First-principles data

At the WC level, Ta5Pd (P4/mmm) shows a N(E) within ~0.2 eV of E_F of 0.987 states/eV per atom.